Simulation summary

Crystal  Space group  Method  Remark  Energy of mixing from Ba4BiTe2Br and Ca4BiTe2Br in the I4/mmm structure [meV/atom]
Ba$_2$Ca$_2$BiTe$_2$Br  I4/mmm, No. 139  DFT (PBEsol)  doubtful: the cell and its end members may not have kept one structure  62.84